First-principles data

* Pd4CuIn (C2/m), Pt atom occupying a Pd lattice site (next to 2 Cu, 3 In and 7 Pd), 1 in 24: BEEF-vdW (remark: doubtful: it includes the strain energy of another functional's geometry) substitution energy 0.11 eV
* scheelite-type LuVO4 (I41/a), Ti substituting for Lu, 1 in 4: HSE06 hybrid DFT (remark: doubtful: it includes the strain energy of another functional's geometry) substitution energy 2.92 eV